Computed values

At the DFT-r2SCAN level, the Ti site occupied by Si in a stack of amorphous HfO₂ between two TiN(001) contacts with an extra 5.2 O per nm² (0.9 Å from the electrode's outer plane at interface 1, at a site bonded to 5 N + 1 O, 8.6×10¹³ per cm²) (remark: one site in one model; the defect moves or rebonds away from this site; includes another atom's leaving its site) shows a closest-neighbor bond length of the Si atom, to O of 1.66 Å and a qB(Si), the net Bader charge of 3.22 e.